[DFT (PBEsol)] Ag3In4Sn intermetallic (Pm, #6), +2% uniaxial strain along [001]: V/N = 22.4 Å³/atom
[DFT (PBEsol)] CoAg2 intermetallic (P-3m1, #164) (remark: not the ground state): ρ_calc = 10.35 g/cm^3, average nearest-neighbour interatomic distance = 2.692 Å, lattice constant a = 2.736 Å, c-axis length = 6.800 Å, Ag-site bond length averaged over the 12 nearest neighbours = 2.768 Å
[DFT (PBEsol)] magnesium cadmium telluride (MgCd2Te3) (P3m1, #156): C33 = 63.50 GPa, C44 = 11.44 GPa, νH = 0.350, polycrystalline longitudinal sound velocity = 3.339 km/s, transverse acoustic velocity vT in polycrystalline form = 1.604 km/s, Debye temperature from elastic constants = 165.8 K
[PBEsol+D3] magnesium zinc oxide (Mg2ZnO3) (P-3m1, #164): computed direct band gap = 3.155 eV
[PW91] Al3TaLaSr3O12 (Amm2, #38) (remark: doubtful: it includes the strain energy of another functional's geometry): enthalpy of formation = -3.02 eV/atom
[DFT (r2SCAN)] SrInSn (P63/mmc): enthalpy of formation = -0.63 eV/atom
[DFT (PBEsol)] L12 Ni3Fe (Pm-3m): N(E) within ~0.2 eV of EF = 0.758 states/eV per atom, electron spin polarization in an energy window around EF = -58.88 %, largest on-site spin moment = 2.829 μB; vs observed: ordered moment = 2.97 μB (Cu3Au type (L1_2), for Fe, 298 K, neutron diffraction and magnetization)
[HSE06@PBE] MgRbHBr2 (Pmmm, #47): computed direct band gap = 5.327 eV
[WC] CuFeSeTe (R3m): magnetic moment per atom = 0.69 μ_B/atom
[DFT (LDA)] tantalum tungsten molybdenum selenide (TaWMo2Se8) (Cm, #8): enthalpy of formation = -0.68 eV/atom
[revTPSS] ScNbO4 (I-4m2) (remark: doubtful): CBM effective mass = 0.45 mₑ
[DFT (PBEsol)] AuSbSe2 (P3m1, #156): ρ_calc = 6.942 g/cm^3, average nearest-neighbour interatomic distance = 2.581 Å, lattice constant a = 4.632 Å, c-axis length = 6.136 Å, Au-site bond length averaged over the 5 nearest neighbours = 2.858 Å
[rev-vdW-DF2] SnSSe (P-3m1, #164): C33 = 27.68 GPa, C44 = 9.95 GPa, νH = 0.251
[DFT (LDA)] Sn5SbAs6 (Cm, #8), on the lattice of Bi5SbAs6: N(E) within ~0.4 eV of EF = 0.444 states/eV per atom
[DFT (PBEsol)] Nb2Zr4C3N3 (P-3m1, #164), P-3m1 order with 33% unlike pairs: enthalpy of formation = -1.32 eV/atom
[DFT (PBEsol)] indium gallium aluminum arsenide (InGa3Al2As6) (P3m1, #156) (remark: doubtful: the gap is so narrow that the bands may be inverted): CBM effective mass = 0.05 mₑ